Task: estimate the DFT (r2SCAN) result for Y2Ag2Se3S (Cm) (remark: signs depend on the cell's orientation).
Answer: d31 4.4 pC/N, d32 -4.7 pC/N, d33 -0.2 pC/N and d35 -0.5 pC/N

Task: estimate the r2SCAN+rVV10 result for Sr₃EuCl₈ (I4/mmm).
Answer: constant-volume specific heat capacity at 298 K 0.411 kJ/(kg K)